DFT (r2SCAN) run on Bi₂O₆PtSr [R3] finished: EFG V_zz (Sr) = 5.38 ×10²¹ V/m², EFG asymmetry (Sr) = 0.00, magnitude of e²qQ/h at the Sr site = 39.7 MHz, highest Sr NQR frequency = 6.61 MHz
DFT (r2SCAN) run on Au₄ScSi₂ [Cmmm] finished: unscreened Drude plasma energy = 5.39 eV, lowest bare plasma energy over all polarisations = 4.89 eV, lowest-energy plasmon = 13.22 eV, −ε′/ε″ (633 nm) = 0.21, total solar absorptance of an opaque surface = 37 %, light transmittance τ_v of a 10 nm layer = 27 %